DFT results

VBiCa2O6(010) surface (space group #36), terminated by half a layer of O, with VO beneath, from the bulk band edges
functional: r2SCAN
ionization potential (IP): 6.92 eV